First-principles data

According to DFT (r2SCAN), monoclinic Ag1 Au3 Pd4 [P2/m] has a Drude plasma energy ħΩ_p of 5.19 eV, a v$_{F}$,rms of 5.69 ×10⁵ m/s, a bulk resistivity × electron mean free path of 11.4 ×10⁻¹⁶ Ω m², a lowest free-carrier plasma energy of 4.78 eV, a highest plasma frequency ω$_{p}$ in any direction of 5.66 eV and a product of bulk resistivity and mean free path (ρ$_{0λ}$) along the optimal axis of 8.89 ×10⁻¹⁶ Ω m².
At the DFT (r2SCAN) level, orthorhombic Ag4 Sc3 Sn4 [Immm] shows a Drude plasma energy ħΩ_p of 2.85 eV, a v$_{F}$,rms of 5.11 ×10⁵ m/s, a bulk resistivity × electron mean free path of 34.2 ×10⁻¹⁶ Ω m², a lowest free-carrier plasma energy of 1.99 eV, a highest plasma frequency ω$_{p}$ in any direction of 3.41 eV and a product of bulk resistivity and mean free path (ρ$_{0λ}$) along the optimal axis of 26.1 ×10⁻¹⁶ Ω m².
At the r2SCAN+U level, rhombohedral Ce3 Li1 Na4 O8 [R$\bar{3}$m] shows a Drude plasma energy ħΩ_p of 0.30 eV, a v$_{F}$,rms of 0.34 ×10⁵ m/s, a bulk resistivity × electron mean free path of 189 ×10⁻¹⁶ Ω m², a lowest free-carrier plasma energy of 0.05 eV, a highest plasma frequency ω$_{p}$ in any direction of 0.37 eV and a product of bulk resistivity and mean free path (ρ$_{0λ}$) along the optimal axis of 127 ×10⁻¹⁶ Ω m².
At the DFT (r2SCAN) level, monoclinic Cu2 N1 Sr6 [P2$_{1}$/c] shows a Drude plasma energy ħΩ_p of 2.10 eV, a v$_{F}$,rms of 3.20 ×10⁵ m/s, a bulk resistivity × electron mean free path of 37.8 ×10⁻¹⁶ Ω m², a lowest free-carrier plasma energy of 1.96 eV, a highest plasma frequency ω$_{p}$ in any direction of 2.19 eV and a product of bulk resistivity and mean free path (ρ$_{0λ}$) along the optimal axis of 35.4 ×10⁻¹⁶ Ω m².
According to DFT (r2SCAN), tetragonal Cr4 Rh1 V5 [P4/mmm] has a Drude plasma energy ħΩ_p of 3.97 eV, a v$_{F}$,rms of 3.36 ×10⁵ m/s, a bulk resistivity × electron mean free path of 12.4 ×10⁻¹⁶ Ω m², a lowest free-carrier plasma energy of 3.04 eV, a highest plasma frequency ω$_{p}$ in any direction of 4.36 eV and a product of bulk resistivity and mean free path (ρ$_{0λ}$) along the optimal axis of 10.4 ×10⁻¹⁶ Ω m².
According to DFT (r2SCAN), tetragonal Ag1 Ga4 Y2 Zn3 [P$\bar{4}$m2] has a Drude plasma energy ħΩ_p of 4.99 eV, a v$_{F}$,rms of 7.52 ×10⁵ m/s, a bulk resistivity × electron mean free path of 15.7 ×10⁻¹⁶ Ω m², a lowest free-carrier plasma energy of 4.71 eV, a highest plasma frequency ω$_{p}$ in any direction of 5.12 eV and a product of bulk resistivity and mean free path (ρ$_{0λ}$) along the optimal axis of 14.8 ×10⁻¹⁶ Ω m².
According to DFT (r2SCAN), orthorhombic Gd2 Mg3 Pd1 Rh2 Y1 [Amm2] has a Drude plasma energy ħΩ_p of 2.61 eV, a v$_{F}$,rms of 2.76 ×10⁵ m/s, a bulk resistivity × electron mean free path of 22.4 ×10⁻¹⁶ Ω m², a lowest free-carrier plasma energy of 2.26 eV, a highest plasma frequency ω$_{p}$ in any direction of 3.11 eV and a product of bulk resistivity and mean free path (ρ$_{0λ}$) along the optimal axis of 15.9 ×10⁻¹⁶ Ω m².
According to DFT (r2SCAN), tetragonal Al2 Bi1 Sc5 [I4/mcm] has a Drude plasma energy ħΩ_p of 1.84 eV, a v$_{F}$,rms of 2.12 ×10⁵ m/s, a bulk resistivity × electron mean free path of 33.2 ×10⁻¹⁶ Ω m², a lowest free-carrier plasma energy of 1.77 eV, a highest plasma frequency ω$_{p}$ in any direction of 1.88 eV and a product of bulk resistivity and mean free path (ρ$_{0λ}$) along the optimal axis of 32.1 ×10⁻¹⁶ Ω m².
According to DFT (r2SCAN), cubic Ba3 Bi4 O12 [Im$\bar{3}$m] has a Drude plasma energy ħΩ_p of 3.16 eV, a v$_{F}$,rms of 8.93 ×10⁵ m/s and a bulk resistivity × electron mean free path of 44.9 ×10⁻¹⁶ Ω m².
According to DFT (r2SCAN), cubic Ir7 Rh1 [Fm$\bar{3}$m] has a Drude plasma energy ħΩ_p of 9.69 eV, a v$_{F}$,rms of 7.40 ×10⁵ m/s and a bulk resistivity × electron mean free path of 4.08 ×10⁻¹⁶ Ω m².
According to DFT (r2SCAN), tetragonal Cu5 Ga2 Sc1 [P4/mmm] has a Drude plasma energy ħΩ_p of 4.97 eV, a v$_{F}$,rms of 6.90 ×10⁵ m/s, a bulk resistivity × electron mean free path of 14.7 ×10⁻¹⁶ Ω m², a lowest free-carrier plasma energy of 4.40 eV, a highest plasma frequency ω$_{p}$ in any direction of 5.23 eV and a product of bulk resistivity and mean free path (ρ$_{0λ}$) along the optimal axis of 13.8 ×10⁻¹⁶ Ω m².
At the DFT (r2SCAN) level, tetragonal Ba2 In1 O4 [I4/mmm] shows a Drude plasma energy ħΩ_p of 1.55 eV, a v$_{F}$,rms of 2.11 ×10⁵ m/s, a bulk resistivity × electron mean free path of 48.7 ×10⁻¹⁶ Ω m², a lowest free-carrier plasma energy of 0.89 eV, a highest plasma frequency ω$_{p}$ in any direction of 1.80 eV and a product of bulk resistivity and mean free path (ρ$_{0λ}$) along the optimal axis of 39.6 ×10⁻¹⁶ Ω m².
At the DFT (r2SCAN) level, orthorhombic Ag2 Ca2 Sn3 [Cmcm] shows a Drude plasma energy ħΩ_p of 3.59 eV, a v$_{F}$,rms of 5.96 ×10⁵ m/s, a bulk resistivity × electron mean free path of 24.6 ×10⁻¹⁶ Ω m², a lowest free-carrier plasma energy of 2.69 eV, a highest plasma frequency ω$_{p}$ in any direction of 4.54 eV and a product of bulk resistivity and mean free path (ρ$_{0λ}$) along the optimal axis of 15.6 ×10⁻¹⁶ Ω m².
According to DFT (r2SCAN), monoclinic Al2 Pd8 Ti1 [C2/m] has a Drude plasma energy ħΩ_p of 3.48 eV, a v$_{F}$,rms of 3.70 ×10⁵ m/s, a bulk resistivity × electron mean free path of 16.8 ×10⁻¹⁶ Ω m², a lowest free-carrier plasma energy of 3.08 eV, a highest plasma frequency ω$_{p}$ in any direction of 3.81 eV and a product of bulk resistivity and mean free path (ρ$_{0λ}$) along the optimal axis of 15.1 ×10⁻¹⁶ Ω m².
At the DFT (r2SCAN) level, NiInGe [F-43m] shows a Drude plasma energy ħΩ_p of 6.84 eV, a v$_{F}$,rms of 9.58 ×10⁵ m/s and a bulk resistivity × electron mean free path of 10.5 ×10⁻¹⁶ Ω m².
According to DFT (r2SCAN), Sc2Ir5GaSi2 [P4/mbm] has a Drude plasma energy ħΩ_p of 4.06 eV, a v$_{F}$,rms of 5.80 ×10⁵ m/s, a bulk resistivity × electron mean free path of 19.3 ×10⁻¹⁶ Ω m², a lowest free-carrier plasma energy of 1.88 eV, a highest plasma frequency ω$_{p}$ in any direction of 6.52 eV and a product of bulk resistivity and mean free path (ρ$_{0λ}$) along the optimal axis of 7.82 ×10⁻¹⁶ Ω m².